DFT results

* scandium orthoniobate (Cmmm, No. 65): r²SCAN electron effective mass m* 0.87 mₑ
* Li2CuW2O8 (P-1), +3% uniaxial strain along [100]: revPBE electron effective mass m* 1.33 mₑ